Computed values

NH$_3$-assisted aqueous H$_2$O$_2$ oxidation of Si-H in the Si(SiH$_3$)F$_2$-H model cluster of silicon (microsolvated by 3 additional waters, 1 M etchant with its components preassociated, oxidation via a stepwise route) was studied in LC-ωPBE-D3(BJ)/SMD//B3LYP-D4 (remark: this method missed its lab check), where its ΔG of the reactant complex vs. separated reactants (25 °C) equals 27.1 kJ mol⁻¹, its G$_{rel}$ of the Si–O bond-forming, H-transfer transition state TS1 (25 °C, zero at separated reactants) equals 29.2 kJ mol⁻¹, its Gibbs free energy change for forming the intermediate adduct from the separated reactants at 25 °C equals -10.4 kJ mol⁻¹, its second transition-state free energy at 25 °C for oxygen–hydrogen bond formation with hydrogen transfer and cleavage of the Si–H and O–O bonds, referenced to infinitely separated reactants equals 76.1 kJ mol⁻¹ and its free energy of the product complex with respect to the isolated reactants at 25 °C equals -474.4 kJ mol⁻¹. the aqueous oxidation of the Si-Si bond of SiH(SiH3)2-SiH3 (a cluster model of silicon) by HO2⁻ (2 further explicit waters, etchant at 1 mol/L, multistep oxidation) was studied in ωB97M-V/SMD//B3LYP-D4 (remark: this method missed its lab check), where its ΔG of the reactant complex vs. separated reactants (25 °C) equals 27.5 kJ mol⁻¹, its relative Gibbs energy of TS1 (Si-O formation, 25 °C, separated reactants taken as zero) equals 33.8 kJ mol⁻¹, its ΔG of the pre-cleavage intermediate measured from the separated reactants at 25 °C equals 22.0 kJ mol⁻¹, its ΔG(TS2) vs. separated reactants (Si–O formation, Si–Si and O–O scission, H transfer, 25 °C) equals 55.3 kJ mol⁻¹ and its free energy of the product complex with respect to the isolated reactants at 25 °C equals -480.3 kJ mol⁻¹. the aqueous cleavage of the Si-N bond of Si(OSi(OH)3)(OH)2-NHSiH3 (a cluster model of nitride with silica on it) by water (helped by NH3) (3 further explicit waters, etchant at 1 mol/L, associative path) was studied in r2SCAN-D4/SMD//B3LYP-D4 (remark: this method missed its lab check), where its ΔG of the reactant complex vs. separated reactants (25 °C) equals -2.9 kJ mol⁻¹, its G$_{rel}$ of the Si–O bond-forming, H-transfer transition state TS1 (25 °C, zero at separated reactants) equals 38.2 kJ mol⁻¹, its ΔG(INT1, adduct) at 25 °C relative to separated reactants equals 23.1 kJ mol⁻¹, its TS2 free energy referenced to the free reactants (H-transfer step, T = 25 °C) equals 39.4 kJ mol⁻¹, its ΔG of the second intermediate vs. separated reactants (adduct, 25 °C) equals 11.0 kJ mol⁻¹ and its free energy of the product complex with respect to the isolated reactants at 25 °C equals -34.0 kJ mol⁻¹. Within PBE0-D3(BJ)/SMD//B3LYP-D4, the Ti(OH)$_3$-NHTi(OH)$_3$ + H$_3$PO$_4$ reaction in water (Ti–N cleavage, cluster model of an oxidized Ti nitride surface) (microsolvated by 3 extra waters, 1 mol/L etchant, metal binds the entering ligand first) (remark: this method missed its lab check; includes the metal's uptake of water; the metal may hold too few waters; forms with a further bridge, which can be much lower, were left out) is found to have a ΔG of the reactant complex vs. separated reactants (25 °C) of -44.9 kJ mol⁻¹, a relative Gibbs energy of TS1 (Ti-O formation, 25 °C, separated reactants taken as zero) of -19.4 kJ mol⁻¹, an intermediate free energy referenced to the free reactants (bond not yet broken, entering group other than water bonded to the metal, 25 °C) of -66.2 kJ mol⁻¹ and a free energy of the product complex with respect to the isolated reactants at 25 °C of -117.6 kJ mol⁻¹.